Task: estimate the rev-vdW-DF2 result for splitting of chemisorbed AlHCl into adsorbed AlCl and a hydrogen adatom on Al-terminated Ni2Al3(10-11) (remark: this method puts whole depositions too far uphill).
Answer: ΔrE for separately adsorbed species -0.21 eV

Q: What does r2SCAN meta-GGA give for interstitial O in amorphous In-Zn oxide (In:Zn = 2:1) (at a site where it rests at charge 0 as a peroxide ion, with O bonded to In at 2.21 Å, In at 2.37 Å, and O bonded to In at 2.18 Å, In at 2.18 Å, Fermi level at the conduction band minimum, against ½O2) (remark: a learned potential made the glass; not checked against measurements, and a related check on crystals missed; a single hole may be bound too weakly; one site in one model; includes a lasting rearrangement of the glass)?
A: The defect formation energy, q = -1 is 0.35 eV.

Task: estimate the DD-PBE0 on HSE06 geometries result for the P_Si–V_Si pair in 3C-silicon carbide (F-43m) (3C polytype, charge 0, spin 3/2, about Cs symmetry, nucleus: C with 1 P at 1.75 Å and 2 Si at 1.86 Å, 3.4 Å from the atom with the most spin).
Answer: carbon-13 contact hyperfine coupling 42.6 MHz, dipolar part of the ¹³C hyperfine interaction, (A∥ − A_iso)/2 11.8 MHz and integrated spin magnetization in the atom's Voronoi volume 0.393 electrons

Q: What does r2SCAN+rVV10 give for the reaction Ta-O + HCl → Ta-Cl + H-O of one molecule with one Ta-O bond in amorphous Ta2O5 (lowest found in a search over such bonds) (remark: this method missed its lab check on reaction energies; a learned potential made the glass; the search is unsure in glasses with a metal; the attacked bond doesn't fully break)?
A: The reaction energy relative to the gas-phase molecule and the pristine glass (negative = exothermic) is -1.11 eV.

Q: What does PBE0-D3(BJ)/SMD//B3LYP-D4 give for HF2⁻-induced Ge–Ge cleavage of GeH2(GeH3)-GeH3 in water (cluster model for Ge) (no further explicit waters, etchant at 1 mol/L, direct path with no adduct) (remark: this method missed its lab check; with so few waters the separated reactants lie too high, so the etchant seems too reactive)?
A: The Gibbs energy change ΔG for forming the prereaction complex from the separated reactants at 25 °C is 25.9 kJ/mol, the relative Gibbs free energy of TS1 (Ge-F bond making, Ge-Ge bond breaking, 25 °C, separated reactants = 0) is 135.7 kJ/mol, the ΔG(separated reactants → intermediate) at 25 °C, with the bond cleaved and a new substituent on the central atom is 128.8 kJ/mol, the Gibbs free energy change from the isolated reactants to the second transition state (hydrogen transfer) at 25 °C is 132.7 kJ/mol and the Gibbs free energy of the product complex relative to the separated reactants at 25 °C is 53.4 kJ/mol.

Q: What does r2SCAN meta-GGA give for an O atom (bonded to 1 In and 2 Zn; 3.10 Å from the defect) at an O vacancy with one H 3.0 Å away (charge -1; as H on metal; the missing O was bonded to 2 In and 1 Zn; the metals nearest to the vacant site are In at 1.4 Å, In at 2.4 Å, Zn at 2.6 Å, Ga at 3.1 Å and In at 3.7 Å) in amorphous InGaZnO4 with a low mass density of 4.75 g cm⁻³ (remark: such values missed their lab check; a learned potential made the glass; metals trap two of the electrons, and in HSE06 such forms are almost never as stable as charge +1)?
A: The ¹⁷O quadrupole coupling constant (C_Q) is 4.80 MHz and the asymmetry parameter η of the electric field gradient tensor is 0.53.

Task: estimate the PBEsol ΔSCF on r2SCAN+rVV10 geometries result for a surface O atom (bonded to 2 Ti, and to Mg of the adsorbate; level with the adsorbate-free surface's top heavy atom; one of 2 alike) beside intact adsorbed MgCp2 on clean (101) face of TiO2 in the anatase structure (coverage 0.86 per nm²) (remark: its lab check passed, but had no case like this; partly dissociated, with a bond stretched by over 18%).
Answer: O 1s core-level binding energy (CLBE, from the surface's pre-adsorption vacuum level, aligned to one measured peak) 535.65 eV and O 1s relative binding energy (substrate line set to zero) -0.01 eV

Q: What does r2SCAN-D4//ωB97X-D3(BJ) give for the vapor-phase conversion of WH2Cl3 and BH3 into WH3Cl2 and BH2Cl by exchange of ligands (remark: not checked against measurements; a structure keeps a stray imaginary mode; strong spin-orbit coupling is left out)?
A: The enthalpy change of the reaction at 298 K is 8.5 kJ/mol.

Q: What does r2SCAN+rVV10//rev-vdW-DF2 give for the reaction Pt(CH3)2(CO)2(g) + 3/2 N2H4(g) → Pt(s) + 2 CO(g) + 2 H2(g) + 3/2 N2(g) + 2 CH4(g) (remark: this method missed its lab check, putting depositions too far uphill)?
A: The reaction energy without zero-point or thermal corrections is -0.95 eV, the thermodynamic driving force as ΔG of reaction at 200 °C, each gas at 1 bar is -4.60 eV, the thermodynamic driving force as ΔG of reaction at 300 °C, each gas at 1 bar is -5.21 eV and the thermodynamic driving force as ΔG of reaction at 400 °C, each gas at 1 bar is -5.83 eV.

Q: What does r2SCAN meta-GGA give for As at the Σ3 (110) twist grain boundary in bcc Mo (most stable site, one solute atom per 0.84 nm²)?
A: The distance between the arsenic solute and its closest molybdenum neighbor is 2.67 Å, the Bader partial charge of the As impurity atom is -0.86 e and the Voronoi atomic volume of segregated As is 15.8 Å3.

Task: estimate the r2SCAN meta-GGA result for C on O's site next to C on O's site in HfO2 (Pca21) (charge +1, at a 4-fold site of O, C1 symmetry, atom: the other of the defect's two C, with 1 C, 4 Hf and 4 O as neighbours).
Answer: ωE (stiffest axis, all other atoms clamped) 1141 cm⁻¹, second-highest vibrational wavenumber from the single-atom partial Hessian (all other atoms frozen) 614 cm⁻¹ and Einstein wavenumber along the softest principal axis (all other atoms fixed) 372 cm⁻¹

Task: estimate the r2SCAN-D4/SMD//B3LYP-D4 result for aqueous H2O2 oxidation, with HCl participating, of the Ge–Si bond in a cluster mimicking SiGe (Ge(OH)3-SiH3) (3 further explicit waters, etchant at 1 mol/L, its parts already together, multistep oxidation) (remark: this method missed its lab check).
Answer: Gibbs energy change ΔG for forming the prereaction complex from the separated reactants at 25 °C 3.8 kJ/mol, Gibbs energy of the first intermediate relative to the separated reactants (with the bond broken and nothing in its place, 25 °C) -23.3 kJ/mol, ΔG(TS2) vs. separated reactants (Si–O formation, 2 H transfers, 25 °C) 18.7 kJ/mol, Gibbs free energy of the second intermediate (bond cleaved, nothing in its place) relative to the separated reactants at 25 °C 3.4 kJ/mol, Gibbs free energy of INT3 relative to the free reactants at 25 °C (bond broken, nothing put in its place) -21.7 kJ/mol and Gibbs energy of the fourth transition state relative to the separated reactants (Ge-O forms, O-O breaks and 2 H transfers, 25 °C) -1.4 kJ/mol

Task: estimate the r2SCAN ΔSCF result for an O atom (neighbours Ga at 1.89 Å (which has 5 O), Ga at 1.91 Å (5 O), Zn at 2.09 Å (4 O), Zn at 2.32 Å (5 O); 3.71 Å from the defect) at an O vacancy (charge +2; the missing O was bonded to 1 Ga and 3 Zn; nearest metals Ga at 2.1 Å, Zn at 2.7 Å, Zn at 2.8 Å, Zn at 2.9 Å and Ga at 3.2 Å) in amorphous gallium zinc oxide with an atomic Ga:Zn ratio of 1:1 (remark: not checked against measurements; a learned potential made the glass; includes a lasting rearrangement of the glass; without the cell's charged background, about 0.2 eV higher per unit of positive charge).
Answer: ΔEB(O 1s) with respect to the pristine-film O average -0.02 eV

Task: estimate the rev-vdW-DF2 result for the band of the Si-B stretch of BH2 bonded to Si (one mode per cell) at the reacting site after the step BH3(g) → BH2* + H* (at the two atoms of one dimer (bare Si and bare Si)) on clean 2×1-reconstructed Si0.5Ge0.5(001) surface (2.5 nm² cell) (remark: not checked against measurements; the product may have lower forms).
Answer: out-of-plane IR intensity per cell 0.7 km/mol

Q: What does r2SCAN+rVV10 give for the (0001) surface of wurtzite (P63mc) ZnO (with water at a chemical potential of -1.0 eV from a free molecule's energy at 0 K, lowest termination found, mean of both sides, with OH⁻ added on the polarization's positive face and H⁺ added on its negative one) (remark: this method missed its lab check)?
A: The γs is 1.06 J/m².

Task: estimate the r2SCAN+rVV10 result for the clean W(110) surface after uptake of 3.5 Br atoms/nm² (0.85 nm² cell) (remark: from a provisional projection).
Answer: mean ICOHP of the intact W–W back bonds before modification, for surface W bonded to 1 Br of the added atoms -2.60 eV and back-bond strength as mean ICOHP after modification, intact W–W bonds of surface W bonded to 1 added Br -2.50 eV